First-principles data

Calculations on two-step (AB) thermal ALD of Mo on single-crystal Mo(110), A = MoO2Cl2, B = CO (doses: 10 Pa for 2 s then 100 Pa for 10 s, with 5 s purges) with a mean-field microkinetic model on optB88-vdW//rev-vdW-DF2 (worse than guessing on published processes) (remark: this model missed its lab check; saturation is unsure, as dense layers rebuild the surface; no growth of Mo, with solid MoO2 favoured; that may be false, as this functional puts deposition too far uphill; not yet steady) yield a net per-cycle Mo growth at 100 °C of 0.0051 atoms/nm².

With a mean-field microkinetic model on RPBE//rev-vdW-DF2 (worse than guessing on published processes), we obtain for the thermal ALD cycle MoF5 → purge → SiH2I2 → purge for Mo3Si on the Si-terminated (110) surface of Mo3Si (doses: 10 Pa for 2 s then 100 Pa for 10 s, with 5 s purges) (remark: this model missed its lab check; growth from the precursor alone may be false; some by-products' volatility is assumed; saturation is unsure, as dense layers rebuild the surface; self-limited growth, off the film's composition; the amount may depend on the film's assumed reach) a net per-cycle Mo growth at 200 °C of 2.2 atoms/nm², a net per-cycle Si growth at 200 °C of 4.3 atoms/nm², a net per-cycle Mo growth at 300 °C of 6.3 atoms/nm², a net per-cycle Si growth at 300 °C of 13 atoms/nm², a net per-cycle Mo growth at 400 °C of 5.7 atoms/nm² and a net per-cycle Si growth at 400 °C of 11 atoms/nm².

With a mean-field microkinetic model on rev-vdW-DF2 (worse than guessing on published processes), we obtain for thermal ALD of MoSi2 on Si-terminated tetragonal MoSi2(112) from Mo(N(CH3)2)4, then SiH3Cl (doses: 10 Pa for 2 s then 100 Pa for 10 s, with 5 s purges) (remark: this model missed its lab check; growth from the precursor alone may be false; the model has no sink for the precursor's carbon, so any that stays limits growth; no growth of MoSi2, with solid Si3N4 favoured; that may be false, as this functional puts deposition too far uphill) a net per-cycle Mo growth at 100 °C of 0.00 atoms/nm² and a net per-cycle Si growth at 100 °C of 0.00 atoms/nm².